orthorhombic CaCl2 in Pnnm, Na substituting for Ca, 1 in 8 | PBEsol | a 6.345 Å | b lattice parameter 6.346 Å | c-axis lattice parameter 4.127 Å | average nearest-neighbor distance at the 6-coordinate dopant site 2.763 Å | volumetric strain based on volume per atom 0.302 %
α-tellurium dioxide, substitutional Hf on the Te site, substitution level 1/8 | PBEsol | energy of substitution -6.82 eV
Hg₃MgSe₂Te₂ in Cmm2, neutral native Hg interstitial, 32-atom supercell, referenced to the pure elements | PET-OMat-S (machine-learned potential) | defect formation enthalpy ΔHf 1.27 eV
O₈SiTi₃ in Cm, substitutional vanadium on the Ti site (5-fold site), substitution level 1/9 | HSE06 | calculated largest Eg near the Fermi energy 3.256 eV | calculated energy gap between occupied and unoccupied states 3.256 eV | net spin magnetization integrated over the cell 1 μB